With DFT (r2SCAN), we obtain for the lanthanum scandium aluminum oxide LaScAl$_{2}$O$_{6}$ [P4/mmm] (1 + 1 superlattice) a formation energy of -3.44 eV per atom.
With PBEsol+DMFT, we obtain for the cesium nickel rhodium sulfide Cs$_{2}$NiRhS$_{4}$ [P2/c] (2 + 2 superlattice) a largest persistent d-electron local moment in the paramagnet of 0.670 μ_B, a maximum short-time (τ = 0) d-shell moment of 1.215 μ_B and a quasiparticle mass enhancement 1/Z of 1.975.
Calculations on LiCuAl2S4 [I-4] with DFT (PBEsol) yield a formation energy of -1.06 eV per atom.
Calculations on PtSiGe [P4/nmm] (1 + 1 superlattice) with PET-OMAD-S (machine-learned potential) yield a bulk modulus B$_{0}$ of 131 GPa.